Computed values

Task: estimate the r2SCAN with HSE06 band edges result for interstitial Au (Au_i) in ordered Sc0.125Al0.875N [Cm] (an ordered alloy) (remark: a lower state may be missing).
Answer: 0–0 transition energy for hole capture starting from charge state -1 3.87 eV, relaxation energy for hole capture in charge state -1 0.84 eV, mean phonon energy ħω for hole capture at q = -1 63 meV, lower bound on the Huang–Rhys factor S for hole capture in charge state -1 13.3, classical hole capture barrier from the configuration coordinate diagram (initial charge -1) 2.74 eV and spectral width of the emission at T = 300 K (h⁺ capture, initial q = -1) 0.59 eV